Calculated properties

| compound | system | method | remark | shortest bond length Hf-O [Å] | longest bond length Hf-O [Å] | bond length Hf-O (to the adsorbate) [Å] |
|---|---|---|---|---|---|---|
| clean amorphous HfO2 | surface Hf atom (bonded to 5 O, and to O of the adsorbate; 2.0 Å below the adsorbate-free surface's top heavy atom) beside intact adsorbed EtOH, surface coverage 0.84 nm⁻² | r²SCAN+rVV10 | one small patch, and a learned potential made the glass; at best metastable, as a reacted form is lower | 1.97 | 2.18 | 2.14 |